Calculated properties

| Formula | Symmetry | Case | Functional | MLIP-BTE fraction of phonon thermal conductivity arising from intermode tunneling at room temperature [%] | Relative contribution of four-phonon processes to the scattering of heat-carrying modes at room temperature, from the Boltzmann transport equation with a machine-learned potential [%] | MFP below which phonons contribute 50% of κ_lat at room temperature (ML potential, BTE) [nm] |
|---|---|---|---|---|---|---|
| RbLa2AuTe4 | Cmcm | temperature: 300 | Boltzmann equation in PET-MAD, on a structure that the potential relaxed and DFT didn't | 24 | 20 | 10.1 |